DFT results

GaGd3O6 in R3, rhombohedral by r2SCAN meta-GGA -> longitudinal speed of sound in a polycrystal 5.316 km/s, transverse speed of sound in a polycrystal 2.699 km/s, elastic Debye temperature 377.9 K